DFT results

| Compound | System | Functional | Remark | Result |
|---|---|---|---|---|
| grain boundary diffusion of Mg along the Σ5 (310)[001] symmetric tilt grain boundary in fcc Al | - | DFT-PBEsol | the same calculation in r2SCAN missed its lab check | activation energy Q for diffusion parallel to [001], incl. any defect formation 1.25 eV; activation energy Q for diffusion parallel to [1-30], incl. any defect formation 1.38 eV; activation energy in the easiest direction minus the bulk value -0.08 eV; Qgb,min − Q_bulk + E_seg -0.56 eV |
| atomic I adsorbed on Ir(111) precovered with 13.6 F per nm² | 1.03 nm² cell | rev-vdW-DF2 | - | q_Bader(ads) 0.62 e; adsorbate-induced work function change -0.94 eV; highest harmonic vibrational frequency of the adsorbate 139 cm-1 |
| α-cristobalite SiO2(101) with 4.9 single silanols per nm² | band of the O-H stretch of hydrogen-bonded OH bonded to Si (one mode per cell) at the reacting site after the step Zn-O-H* + Hf(NMe2)4 → Zn-O-Hf(NMe2)3* + HNMe2 (earlier: ZnMe2 binds at O-H and loses Me as CH4, then H2O replaces the grafted group's Me with OH, releasing CH4), 1.6 nm² cell | DFT-PBEsol | not checked against measurements; the product may have lower forms; rough, from few k-points | infrared intensity per cell, sum of the two in-plane polarizations 2900 km/mol |
| Rh(hfac)(CO)2* → Rh(CF3C(O)CC(CF3)O)(CO)2* + H* on Rh(111) + 15.9 Zn/nm² | 1.57 nm² cell, hfac: hexafluoroacetylacetonate | r2SCAN+rVV10//rev-vdW-DF2 | the same calculation in rev-vdW-DF2 missed its lab check on clean surfaces' barriers; the barrier may be too high, as the path starts above the reactants' lowest state; the slab's lower magnetic state isn't used | forward activation barrier from the adsorbed reactant 2.69 eV; transition-state energy relative to the gas-phase reactant 1.12 eV; change in transition-state energy from the clean surface, with both energies relative to the gas 3.90 eV |
| free-standing wurtzite (P6_3mc) AlN(0001) slab with 7 cation layers | 2×2 cell, with 3 × (OH⁻ added on the positive face and H⁺ added on the negative face), doped with 1 Lu for Al per 33 Å² cell, dopants in the middle layers | one-shot HSE06 on r2SCAN+rVV10 orbitals and geometries | not checked against measurements | solution energy (taking up rock-salt LuN and giving off wurtzite AlN) 2.093 eV per Lu |
| a Si dangling bond (backed by three Si) near the interface of HfSiO4 on Si(001) | 0.6 Å into the Si from interface 1, the upper (001) face of Si against HfSiO4, total charge 0, reaction: Si-H + H2O → Si-OH + H2 | HSE06 + transition-state theory with a kT/h prefactor | one path at one site in one model; not checked against measurements | log10 of the ZPE-corrected forward rate constant in s⁻¹ at 125 °C -12.9; log10 of the ZPE-corrected forward rate constant in s⁻¹ at 400 °C -2.1; log10(k_reverse [s⁻¹]) at 125 °C, incl. ZPE -6.3; log10(k_reverse [s⁻¹]) at 400 °C, incl. ZPE 1.8 |
| isolated slab with 5 metal-atom layers built from bulk non-polar Pbcn HfO2 in the (111) orientation | indexed on a 4.9 × 5.7 × 5.2 Å cell, with 2 H2O taken up on each face per 48 Å² cell | PBEsol on r2SCAN+rVV10 geometries | the same calculation in r2SCAN+rVV10 missed its lab check; it may have no barrier to the lower form; only metastable | surface energy (mean of both faces, relative to the crystal and free H2O at 0 K) 0.15 J m⁻² |
| coordination of the C6H6NO6³⁻ ligand to [Zn(H2O)6]²⁺ that forms [Zn(C6H6NO6)(H2O)2]⁻ and liberates 4 H2O under aqueous conditions | ligand, in any protonation state: nitrilotriacetate | ωB97M-V/C-PCM//B3LYP-D4 with no outer waters | the same calculation in ωB97M-V/SMD missed its lab check | log K for binding at 25 °C 38.7 |